Q: What does r2SCAN meta-GGA give for CaRh₂ (Fd-3m)?
A: The strongest Raman line is 224 cm-1.